DFT results

solid Lu(C10H10F7O2)3(phen) (C10H10F7O2 has SMILES CC(C)(C)C(=O)C=C([O-])C(F)(F)C(F)(F)C(F)(F)F), molecular crystal, space group P21/c, 4 formula units per primitive cell, hypothetical packing copied from the Dy analogue by r²SCAN-D4//rev-vdW-DF2 (remark: the same calculation in rev-vdW-DF2 missed its lab check on differences between like compounds) => electronic sublimation energy (no vibrational corrections) 175.4 kJ/mol, subl. enthalpy (298 K, ΔE_static − 2RT approximation) 170.5 kJ/mol, D4 dispersion correction to the static sublimation energy 124.4 kJ/mol
tungsten monocarbide (WC) (space group No. 187), WC-type structure, in tension along [10-11], other stresses relaxed by r²SCAN => ΔV/V0 at 13.8% tensile strain 7.8 %, ΔV/V0 at 15% tensile strain 8.2 %
reaction AlH(Cp)* → Al(Cp)* + H* on Al-terminated D023-ZrAl3(110) by r²SCAN+rVV10//rev-vdW-DF2 (remark: the same calculation in rev-vdW-DF2 missed its lab check) => activation energy from the adsorbed reactant 0.16 eV
amorphous In-Ga-Zn oxide (In:Ga:Zn = 2:1:3), O atom (of a hydroxyl; neighbours Ga at 1.95 Å (which has 5 O), In at 2.15 Å (6 O); H at 1.011 Å; 1.01 Å from the defect) at interstitial H (charge -1; as a hydroxyl; nearest metals Ga at 2.3 Å, In at 2.7 Å, Zn at 2.7 Å, In at 2.9 Å and In at 3.0 Å) by r²SCAN ΔSCF (remark: a learned potential made the glass; the structure isn't a minimum in HSE06; it may ionize in a larger cell; metals trap two of the electrons, and in HSE06 such forms are almost never as stable as charge +1; without the cell's charged background, about 0.2 eV higher per unit of positive charge) => oxygen 1s core-level binding energy minus its mean value in the film without defects 1.19 eV